compound	case	theory	remark	ΔE_seg of the lowest-energy segregation site vs. the most stable bulk Ru site (negative = favourable) [eV]
Mn dopant at a twin boundary on the (213̄1) plane of hcp ruthenium	1.07 solute atoms per nm²	RPBE	the same calculation in r2SCAN missed its lab check	-0.33